DFT results

| compound | symmetry | system | theory | calculated VBM–CBM gap [eV] |
|---|---|---|---|---|
| RbMgAgTe2 | I-4m2, No. 119 | ε_[001] = +0.5%, uniaxial | HSE06 | 2.32 |